Simulation summary

According to DFT-r2SCAN, a neutral rhodium-on-aluminum antisite defect (Rh_{Al}) (site 5 of 6) in trigonal Ir3RhAl6 in P3m1, No. 156 (30-atom cell) has an average outward displacement of the defect's nearest neighbors of 0.069 Å and a maximum atomic displacement in the host lattice of 0.093 Å.